First-principles data

Q: What does r²SCAN+D3(BJ) give for the neutral point defect Cu(S) in copper disulfide (R-3m, #166) (24-atom host supercell, Cu-rich regime)?
A: The defect formation energy is 0.83 eV.

Task: estimate the MACE-MPA-0 (machine-learned potential) result for the neutral point defect Vac(Cr) (next to 2 Co and 6 Cr) in CoCr8 (I4/mmm, #139) (27-atom host supercell, Co-rich regime).
Answer: defect formation energy 2.50 eV

Task: estimate the PBEsol result for the neutral point defect Ti(Ni) (site 4 of 4) in Ni9TiSb2 (P4/mmm, #123) (48-atom supercell, elemental reference states).
Answer: defect formation energy 0.35 eV

Task: estimate the r2SCAN result for the (11-20) surface of YbZn2As2 (P-3m1) (4.1 Å film).
Answer: mean distance to the nearest neighbour 2.538 Å, distance between the film's outermost nuclei 2.407 Å and shortest distance between two atoms 2.454 Å

Q: What does r2SCAN give for the neutral point defect Sn(S) (next to 3 In and 1 Sn) in In4SnMnS8 (R3m, #160) (28-atom supercell, elemental reference states) (remark: not the ground state; doubtful)?
A: The defect formation energy is 2.41 eV.

Task: estimate the HSE06 result for the neutral point defect Si(i) in Si11C (Pmm2, #25) (simulation box of 48 atoms).
Answer: calculated widest gap near the Fermi level 0.577 eV and calculated gap between filled and empty levels 0.577 eV

Q: What does r2SCAN give for Pt4VTa3 (Fmm2, #42)?
A: The volume is 15.8 Å³/atom.

Task: estimate the r2SCAN result for the point defect P(Sn) in strontium orthostannate (Cmce, #64) (dopant: P, 25%).
Answer: lattice constant a 5.643 Å, lattice constant b 12.57 Å, lattice constant c 5.685 Å, mean distance from the doped site to its 6 nearest neighbours 1.780 Å and change in volume per atom -3.123 %

Task: estimate the r2SCAN result for Cl substituting for Se in BeZnSe2 (P-4m2) (1 in 16).
Answer: calculated widest gap near the Fermi level 2.783 eV and calculated gap between filled and empty levels 0.000 eV

Q: What does PBEsol give for the neutral point defect C(i) in Ti2Hf5C7 (P-1, #2) (simulation box of 42 atoms)?
A: The density of states within about 0.4 eV of the Fermi level is 0.167 states/eV per atom.

Task: estimate the HSE06+D3(BJ) result for a 2D form of CoMnO4 (C2/m, #12) (2L).
Answer: largest spin moment on one atom 2.802 μB

Q: What does HSE06 give for AuCuCs2Br6 (I4/mmm, #139)?
A: The calculated smallest direct gap is 1.551 eV.

Q: What does HSEsol give for the point defect Ga(Mg) in magnesium cyanamide (R-3m, #166) (dopant: Ga, 6.25%)?
A: The calculated widest gap near the Fermi level is 2.841 eV, the calculated gap between filled and empty levels is 0.839 eV, the net spin moment of the cell is 1 μB and the largest spin moment on one atom is 0.286 μB.

Task: estimate the r²SCAN+D3(BJ)-ATM result for the neutral point defect Vac(Ta) (site 1 of 3) in Nb2Ta6CN3 (P2/m, #10) (24-atom supercell, elemental reference states) (remark: doubtful: it includes the strain energy of another functional's geometry).
Answer: defect formation energy 4.32 eV

Q: What does PBEsol give for CdZn3Y2Mg (Cm, #8)?
A: The volume is 20.4 Å³/atom.

Q: What does PBEsol give for the (110) surface of WPd8 (I4/mmm) (17.4 Å film)?
A: The work function is 4.91 eV.